Computed values

Calculations on the reaction Si-O + H2O → Si-OH + H-O of one molecule with one Si-O bond in porous organosilicate glass (SiCOH) with two methyl groups to three Si (modelled as Si27C18O45H54) (at one 1.63 Å bond picked as typical, with the attacked Si bonded to 3 O and 1 C, and the leaving O to 2 Si at an angle of 134° to the bond) with r2SCAN on r2SCAN+rVV10 geometries (remark: not checked against measurements; the glass is a bond-switching model) yield a pre-reaction complex (PRC) formation energy from the free gas molecule and the empty glass host of -0.28 eV.
Calculations on the reaction Si-CH3 + H2O → Si-OH + CH4 of one molecule with one Si-CH3 bond in amorphous SiCN:H dielectric whose H atomic fraction is 39% (represented by Si36N22C28H54) (for one 1.85 Å Si–C bond selected for low product energy, attacked Si coordinated by 2 N and 2 C, leaving C by 3 H and 1 Si, at 108°, 110° and 114° to the breaking bond) with PBE0-D3(BJ) on r2SCAN+rVV10 geometries (remark: not checked against measurements; the glass is a bond-switching model) yield a pre-reaction complex (PRC) formation energy from the free gas molecule and the empty glass host of -0.40 eV.